First-principles data

α-TeO<sub>2</sub>, N interstitial (N<sub>i</sub>) by r2SCAN (remark: the spin is unsure; a lower state may be missing; this charge state isn't settled) → local magnetic moment on the N atom in charge state 0, within its PAW sphere 0.38 Bohr magnetons
single gas-phase pair of neutral Be and Cd atoms, head-on impact, CM-frame energies, lowest electronic state obtained by scalar-relativistic r²SCAN (remark: not checked against measurements) → classical turning point at 1000 eV 0.3631 angstrom, classical turning point at 3000 eV 0.2257 angstrom
surface reaction CH<sub>3</sub>OH(ad) → CH<sub>2</sub>OH(ad) + H(ad) on ethylbenzene-modified Ru(0001) (1.3 molecules nm⁻²), 1.59 nm² cell, PhEt: ethylbenzene by rev-vdW-DF2 (remark: this method missed its lab check on clean surfaces' barriers; any barrier to entering the layer is left out) → transition-state energy referenced to the vapour-phase reactant 0.14 eV
interstitial O at the coincidence interface of B20 CoSi(001) with two sheets of graphene, one solute per 0.77 nm² of interface, 4:15 surface-cell match, rotation angle 15°, graphene under 0.8% and -3% in-plane strain by RPBE+D4 (remark: the same calculation in r2SCAN missed its lab check; an idealized interface, with no sites tried inside the graphene; the interface was relaxed in a higher electronic state; the host has moments that may be an artifact) → change in Griffith work of interfacial separation per solute atom (Rice-Wang, negative if embrittling), solute on the CoSi fracture surface -0.32 eV